Simulation summary

InGaZnO<sub>4</sub> (amorphous, quench rate = 3 K/ps), O atom (bonded to 3 In and 1 Zn; 3.50 Å from the defect) at an O vacancy holding two H (charge +2; as one H on metal and a hydroxyl; the missing O was bonded to 2 In and 1 Ga; nearest metals Ga at 1.9 Å, In at 2.0 Å, In at 2.3 Å, Ga at 3.3 Å and Zn at 3.6 Å) by HSE06 on r²SCAN geometries (remark: such values missed their lab check; a learned potential made the glass; the sign means little, as η is near 1) -> ¹⁷O quadrupole coupling C_Q (eQV_zz/h) 2.77 MHz
the gas-phase reaction Al(vinyl)Cl2 → AlHCl2 + C2H2 by ωB97M(2)//PBE0-D3(BJ) (remark: not checked against measurements) -> ΔH<sub>rxn</sub> at 298 K 183.9 kJ mol⁻¹
[Mn(C<sub>6</sub>H<sub>5</sub>N<sub>3</sub>)(H<sub>2</sub>O)<sub>5</sub>]²⁺ in aqueous solution, octahedral, sextet, ligand bound by 1 ring N, protonated at ring N; ligand, in any protonation state: benzotriazole by B3LYP-D4/C-PCM with no outer waters -> O–H bond length for the most positively charged H 0.971 Å, zero point energy E<sub>ZP</sub> 599.5 kJ mol⁻¹, coordination number of the Mn center 6
an isolated pair of neutral P and Tc atoms, lowest electronic state found, head-on collision, by centre-of-mass energy by scalar-relativistic CCSD(T) (remark: not checked against measurements) -> distance of closest approach at 1 eV 1.663 Å, distance of closest approach at 3 eV 1.598 Å, distance of closest approach at 10 eV 1.455 Å, distance of closest approach at 30 eV 1.259 Å, distance of closest approach at 100 eV 1.009 Å, distance of closest approach at 300 eV 0.775 Å
a bilayer of WSSe (Se-W-S from the bottom) on MoSSe (Se-Mo-S from the bottom) in AbA BcB stacking, sites lettered from the bottom, anions in capitals, strained to a common lattice by HSE06 on r²SCAN+rVV10 geometries (remark: not checked against measurements) -> vacuum-aligned VBM at Γ (upper-side vacuum) -6.152 eV, fraction of the VBM probability density in layer 1 from the bottom 12 %, fraction of the VBM probability density in layer 2 from the bottom 88 %, CBM energy at the K point referenced to the top-surface vacuum level -5.123 eV, layer-resolved CBM weight (layer 1, numbered bottom to top) 100 %, layer-resolved CBM weight (layer 2, numbered bottom to top) 0.00 %
reaction SiHI* → SiI* + H* on Si-terminated ZrSi2(021) (axes c < a < b) by rev-vdW-DF2 (remark: not checked against measurements) -> ΔE<sub>r</sub> (each adsorbed species calculated separately) -0.63 eV
wurtzite AlN with Sc on 41.7% of the cation sites, (0001) film at -1% biaxial strain, one quasi-random Al28Sc20N48 cell, single domain by DFT-r2SCAN (remark: not checked against measurements) -> stiffness matrix element C11 304 GPa, stiffness matrix element C12 152 GPa, stiffness matrix element C13 137 GPa, stiffness matrix element C33 204 GPa, stiffness matrix element C44 93 GPa
amorphous In-Zn oxide (In:Zn = 1:2), O atom (bonded to 1 In and 3 Zn; 3.56 Å from the defect) at interstitial H (charge +1; as a hydroxyl; nearest metals Zn at 2.4 Å, Zn at 2.6 Å, Zn at 2.6 Å, In at 2.7 Å and In at 2.8 Å) by DFT-r2SCAN (remark: such values missed their lab check; a learned potential made the glass) -> ¹⁷O quadrupole coupling C_Q (eQV_zz/h) 2.07 MHz, quadrupole asymmetry parameter η 0.56
the gas-phase dissociative electron attachment e⁻ + InH2(NMe2) → InH2⁻ + NMe2 by B2GP-PLYP-D3(BJ)//ωB97X-D3(BJ) (remark: not checked against measurements) -> thermodynamic energy threshold E<sub>thr</sub> at 0 K 1.46 eV
polar orthorhombic (Pca21) HfO2 with La on 12.5% of the cation sites and compensating vacancies on 3.12% of the O sites, stress-free, one quasi-random Hf28La4O62 cell, single domain, axis 1 the long one and 3 along the polarization as counted from fluorite by DFT-PBEsol (remark: not checked against measurements) -> piezoelectric coefficient e<sub>33</sub> -0.27 C/m², piezoelectric coefficient e<sub>31</sub> -0.97 C/m², piezoelectric coefficient e<sub>32</sub> -1.07 C/m², piezoelectric coefficient e<sub>15</sub> -0.02 C/m², piezoelectric coefficient e<sub>24</sub> 0.63 C/m²
single Cr atom on suspended 1H-MoS<sub>2</sub> monolayer with a 21.8° 5-7 tilt grain boundary having S-S bonds by HSE06+rVV10 on r²SCAN+rVV10 geometries (remark: not checked against measurements; a trap on the path costs more to leave; assumes that the spin changes freely; leaving the opening costs more) -> penetration barrier through the sheet from the landing site 0.22 eV
conversion of adsorbed ethylcyclopentadiene to surface-bound ethylcyclopentadienyl and atomic hydrogen on Ru(10-11), EtCpH: 1-ethylcyclopentadiene by optB88-vdW//rev-vdW-DF2 (remark: not checked against measurements) -> ΔE<sub>r</sub> (each adsorbed species calculated separately) -0.60 eV
fluorinated wurtzite-type ZnO(10-10) (restructured, F-bearing) after a surface HF uptake of 3.0 molecules/nm², 1.34 nm² cell by r²SCAN+rVV10 (remark: a rebuilt layer, which a real surface needn't reach) -> E<sub>v</sub> of the slab's upper half relative to E<sub>vac</sub> -7.17 eV, lowest empty level of the top half of the slab, measured from vacuum -5.23 eV
the reaction Ir(CO)* → Ir* + CO* on Ir(111) precovered with 5.8 CO per nm², 1.03 nm² cell by harmonic transition-state theory on rev-vdW-DF2 (remark: this method missed its lab check on clean surfaces' barriers; may be too fast, as any rise to the separated fragments isn't counted) -> log10 of the rate constant of the forward reaction in s⁻¹ at 200 °C 3.5, log10 of the rate constant of the forward reaction in s⁻¹ at 300 °C 5.0, log10 of the rate constant of the forward reaction in s⁻¹ at 400 °C 6.1
a 5-layer stack of MoS2 in AbA BcB CaC AbA CaC stacking, sites lettered from the bottom, anions in capitals by DFT (LDA) (remark: not checked against measurements) -> VB edge position relative to E<sub>vac</sub> on the upper side -5.394 eV, CB edge position vs. top vacuum level -4.637 eV
indium zinc oxide (amorphous, 1 In per 5 Zn), Zn atom (bonded to 5 O; 2.81 Å from the defect) (the lower in coupling of 2 such) at interstitial H (charge +1; as a hydroxyl; nearest metals Zn at 2.4 Å, In at 2.8 Å, Zn at 2.8 Å, Zn at 2.8 Å and In at 2.9 Å) by LAK on r²SCAN geometries (remark: such values missed their lab check; a learned potential made the glass; includes a lasting rearrangement of the glass) -> ⁶⁷Zn NQCC (C_Q) 7.6 MHz
aminated monoclinic HfO<sub>2</sub>(001) slab with 3.8 NH<sub>2</sub> and 3.8 OH per nm², both in bridge sites, C atom (bonded to 3 H and C) of intact adsorbed EtSH, coverage 0.95 per nm² by HSE06 ΔSCF on r²SCAN+rVV10 geometries (remark: not checked against measurements; the surface is metastable, as it has a lower form) -> C 1s ΔBE vs. C bonded to 3 H and C in EtSH gas -0.66 eV
N located at the Σ5 (001) twist grain boundary of fcc Rh, one solute atom per 0.72 nm² by DFT-PBEsol (remark: the same calculation in r2SCAN missed its lab check) -> segregation energy from interstitial solution in bulk rhodium to the energetically most favourable site (negative if bound) -0.85 eV
the reaction CH3CH(C)NC(CH3)NCH(CH)CH3* → CH3CH(C)NC(CH3)N* + CH3CHCH* on Co(0001) by r²SCAN+rVV10//rev-vdW-DF2 (remark: the same calculation in rev-vdW-DF2 missed its lab check; its magnetic state may differ from rev-vdW-DF2's) -> activation energy from the adsorbed reactant 0.69 eV
dissociation of adsorbed SiH<sub>3</sub>CH<sub>3</sub> into adsorbed SiH<sub>2</sub>CH<sub>3</sub> and H on the Ni/Si-terminated NiSi(111) surface by RPBE//rev-vdW-DF2 (remark: the reactant is unbound in this method, so this means little) -> activation energy from the adsorbed reactant 0.33 eV
amorphous multicomponent oxide with In, Ga and Zn cations in a mole ratio of 1:1:4, Zn atom (with a share of the trapped electrons; neighbours O at 1.92 and 1.99 Å; nearest metal In at 2.63 Å; 1.77 Å from the defect) at an O vacancy holding one H (charge -1; as H on metal; the missing O was bonded to 1 In and 3 Zn; nearest metals Zn at 1.6 Å, Zn at 1.8 Å, In at 2.0 Å, Zn at 2.1 Å and Zn at 3.5 Å) by r²SCAN ΔSCF (remark: not checked against measurements; a learned potential made the glass; it may ionize in a larger cell; metals trap two of the electrons, and in HSE06 such forms are almost never as stable as charge +1; without the cell's charged background, about 0.2 eV higher per unit of positive charge) -> Zn 2p core-level binding energy shift relative to the Zn average in the defect-free film 0.26 eV
the gas-phase dissociative electron attachment e⁻ + SiCpH2 → SiH2⁻ + Cp by B2GP-PLYP-D3(BJ)//ωB97X-D3(BJ) (remark: not checked against measurements) -> thermodynamic energy threshold E<sub>thr</sub> at 0 K 1.10 eV
O vacancy near the interface of monoclinic HfO<sub>2</sub>(001) on amorphous SiO<sub>2</sub>, 0.8 Å into the monoclinic HfO2 from interface 2, at a site bonded to 2 Hf, Fermi level at the VBM of monoclinic HfO2, against O2 molecules by DFT-r2SCAN (remark: one site in one model; a lower electronic state wasn't relaxed; not checked against measurements) -> formation energy (q = -2) 16.28 eV
bare TiN(100), reaction MoF6 → MoF6* (between the inhibitors) at a full inhibitor layer of ethanol (bound by EtOH → C2H5O* + ½ H2; 6.7 per nm²), 1.78 nm² cell, gas at 10 Pa by transition-state theory on rev-vdW-DF2//r²SCAN+rVV10 (remark: not checked against measurements; each molecule is taken to wait as the bound ion; from a constrained structure, not a true saddle; its electronic state is in doubt; the adsorbed precursor is ionized, so this holds only at about one per cell; the product can fall back, so it assumes a further step that takes 1 s; the top may be a constrained point on the way into the layer; with estimated vibrations) -> log10 of the net rate per site in s⁻¹ at 250 °C, ignoring competing reactions -1.2, log10 of the net rate per site in s⁻¹ at 400 °C, ignoring competing reactions -3.8, log10 of the net rate per site in s⁻¹ at 550 °C, ignoring competing reactions -5.6